Simulation summary

According to r2SCAN+U, BaVO(H2PO4)(PO4)·H2O (#14) has a mean Bader charge (Ba) of 1.73 e, a mean Bader charge (V) of 2.21 e, a mean Bader charge (H) of 0.65 e, a mean Bader charge (P) of 3.88 e and a mean Bader charge (O) of -1.43 e.